Calculated properties

removal of a neutral CO fragment from Fe(CO)$_{4}$(PH$_{3}$)⁺ in vacuum to leave Fe(CO)$_{3}$(PH$_{3}$)⁺ by ωB97M-V//ωB97X-D3(BJ) (remark: not checked against measurements; far from the other functionals; the double hybrid and the other functionals disagree; a ground state's spin is unsure) => dissociation energy at 0 K 1.01 eV
gas-phase dissociation of the weakly bound complex GaH$_{3}$(OH$_{2}$)⁻ into GaH$_{2}$(OH$_{2}$) and H⁻ by ωB97M-V//ωB97X-D3(BJ) (remark: not checked against measurements) => dissociation energy at 0 K 2.92 eV
the gas-phase dissociation SiHFClBr⁺ → SiHFBr⁺ + Cl by ωB97M-V//ωB97X-D3(BJ) (remark: not checked against measurements) => dissociation energy at 0 K 1.77 eV
the gas-phase dissociation BClI⁻ → BCl + I⁻ by ωB97M-V//ωB97X-D3(BJ) (remark: not checked against measurements) => dissociation energy at 0 K 0.52 eV